First-principles data

[DFT (r2SCAN)] GaMo2TiC2 (space group P6_3/mmc): carbon electric field gradient (Vzz) = -0.48 ×10²¹ V/m², EFG asymmetry parameter η at the C site = 0.00
[DFT (r2SCAN)] Sr2Pd3ZnGe4 (space group P-4m2): N(EF) = 0.44 per eV per atom
[DFT (r2SCAN)] SnRuMnNb (space group F-43m): θCW = -552 K
[DFT (r2SCAN)] Rh3CuCa2O8 (space group Cm): electron band mass = 7.80 m_0
[r²SCAN+rVV10] MnK2GeSe4 (space group I-42m): cell volume per atom = 26.1 A^3/atom
[r²SCAN+rVV10] Bi3InS6 (space group P21/m): distance between the nearest indium and sulfur atoms = 2.52 angstrom, distance between the nearest bismuth and sulfur atoms = 2.59 angstrom
[DFT (r2SCAN)] YSr2SbO6 (space group P2_1/c): Pugh ratio (K/G) = 1.86, longitudinal speed of sound = 6.61 km/s, S-wave velocity VS = 3.70 km/s, Debye velocity = 4.12 km/s, Debye characteristic temperature = 508 K, glass limit of κ_lat = 1.3 W/m-K
[DFT (r2SCAN)] Ga4Ru5Ge (space group P4/mmm): ħω_p (intraband, unscreened) = 6.86 eV, minimum unscreened plasma energy over polarizations = 6.21 eV, lowest plasmon frequency = 19.73 eV, percentage of solar radiation absorbed by an opaque slab = 38 %, VLT (10 nm film) = 41 %, width of the photon-energy range with hyperbolic dispersion = 0.00 eV